Computed values

1. Sn2Ge2Te3S3 in P2_1: GLLB-SC directional harmonic mean hole mass ⟨1/mh*⟩⁻¹ 0.651 m_0
2. AlGaSb2 in Cm: PBE+D3(BJ) directional harmonic mean hole mass ⟨1/mh*⟩⁻¹ 0.095 m_0